DFT results

B2 ruthenium aluminide, (110)-plane biaxial strain: -0.75% / r²SCAN (remark: without LO-TO splitting) / ω_max(Γ): 339 1/cm
monoclinic GeBiTe2Se (C2), (001)-plane biaxial strain: -0.5% / PET-OMat-S+D3(BJ) (machine-learned potential) (remark: without LO-TO splitting) / ω_max(Γ): 286 1/cm
tetragonal Si4C3Ge (I-42m) / r²SCAN (remark: without LO-TO splitting) / ω_max(Γ): 733 1/cm
tetragonal SnY2CaN (P4/mmm) / LDA (remark: without LO-TO splitting) / ω_max(Γ): 429 1/cm
MgHf2C (R-3m) / PET-OMAD-S (machine-learned potential) (remark: without LO-TO splitting) / ω_max(Γ): 613 1/cm
cubic InCaF6 (Fm-3m) / PBEsol (remark: without LO-TO splitting) / ω_max(Γ): 526 1/cm
Rb3NbO4 (I4/mmm) / r²SCAN (remark: without LO-TO splitting) / ω_max(Γ): 782 1/cm
HfTiMoCu (P4mm) / PBEsol (remark: without LO-TO splitting) / ω_max(Γ): 280 1/cm
MgIn2HfO6 (R3), -1.5% uniaxial strain along [11-20] / PBEsol (remark: without LO-TO splitting) / ω_max(Γ): 659 1/cm
tetragonal In4PN2Sb (P-4m2) / r²SCAN (remark: without LO-TO splitting) / ω_max(Γ): 452 1/cm
orthorhombic Cu3BaO4 (Cmmm), +1.5% [001] uniaxial strain / r²SCAN (remark: without LO-TO splitting) / ω_max(Γ): 597 1/cm
tetragonal magnesium boron nitride (P4/mmm), (001)-plane biaxial strain: -1.5% / PET-OMat-S (machine-learned potential) (remark: without LO-TO splitting) / ω_max(Γ): 1728 1/cm
LaZnAl2Si (I4mm) / PBEsol (remark: without LO-TO splitting) / ω_max(Γ): 328 1/cm
hexagonal PtRhTa (P6_3/mmc) / HSE06 (remark: without LO-TO splitting) / ω_max(Γ): 232 1/cm
Li2BaMg2Ga2 (R-3m) / PBEsol (remark: without LO-TO splitting) / ω_max(Γ): 361 1/cm
hexagonal Au2Ba (P6/mmm), in the unit cell of BaCu2 / PET-OMat-S (machine-learned potential) (remark: without LO-TO splitting) / ω_max(Γ): 206 1/cm